According to r²SCAN, the (100) surface of HfCoSi (P4/nmm) (11.1 Å film) has a density of states within about 0.2 eV of the Fermi level of 0.654 states/eV per atom.